Simulation summary

| Crystal | Space group | System | Functional | Atomic volume [Å3/atom] |
|---|---|---|---|---|
| AsAl4B3N8 | P3m1 | - | rev-vdW-DF2 | 13.2 |
| tin(IV) sulfide | P63/mmc | - | rev-vdW-DF2 | 22.5 |
| NaLiZnTe2 | P3m1 | -1.5% isotropic strain within the (0001) plane | PET-OMAD-S (machine-learned potential) | 25.1 |
| Ta5Si2C7 | R3m | - | r2SCAN+rVV10 | 12.0 |